Calculated properties

Sc2S2Se (I-4m2), (100) surface, 5.7 Å film
functional: LDA
E_vac − E_CBM: 5.55 eV

Sn2GeZnO4 (Pm), sheet, 1 layer
functional: r²SCAN+rVV10
remark: doubtful
E_vac − E_CBM: 2.41 eV

SnZrSSe3 (Cm), two-dimensional structure, 2 layers
functional: r²SCAN+rVV10
remark: doubtful
E_vac − E_CBM: 5.40 eV

HAlO2, neutral oxygen monovacancy (4-fold site) in a sheet, 32-atom cell
functional: WC
remark: doubtful
E_vac − E_CBM: 0.66 eV

(11-20) CuPt-ordered In2AsSb surface, 4.4 Å film
functional: LDA
E_vac − E_CBM: 3.88 eV

(11-20) CuPt-ordered Ga2PAs surface, 8.0 Å film
functional: PBE
E_vac − E_CBM: 3.97 eV

GaNbO4 (I-4m2), (100) surface, 5.7 Å film
functional: PBEsol
E_vac − E_CBM: 4.57 eV

Hf4Se3S5 (Cm), two-dimensional structure, 2 layers
functional: HSE06@PBE
E_vac − E_CBM: 4.78 eV

ZnSn5O6 (Pm), two-dimensional structure, 2 layers
functional: LDA
remark: doubtful
E_vac − E_CBM: 3.39 eV

(010) NbTaSc2O8 surface (Cmmm), 10.4 Å film
functional: HSE06
E_vac − E_CBM: 4.67 eV

stishovite (SiO2), (110) face, 5.9 Å film
functional: r²SCAN
E_vac − E_CBM: 3.50 eV
experiment: SiO2 (amorphous): electron affinity 0.9 eV (300 K, approximate)

Sc2Sb2SeTe5 (Cm), sheet, 2 layers
functional: PBEsol
remark: doubtful
E_vac − E_CBM: 4.86 eV

(010) ZrGeO4 surface (Cmmm), 16.7 Å film
functional: r²SCAN
E_vac − E_CBM: 5.87 eV

(110) ZnTe surface, 10.6 Å film
functional: PBE
E_vac − E_CBM: 2.79 eV
experiment: ZnTe (F-43m): electron affinity 3.5 eV (300 K)

SnSiO4 (P-421m), (100) surface, 6.7 Å film
functional: HSE06@PBE
E_vac − E_CBM: 5.39 eV

(11-20) YNaF4 surface (R-3m), 3.8 Å film
functional: PBE
E_vac − E_CBM: 1.50 eV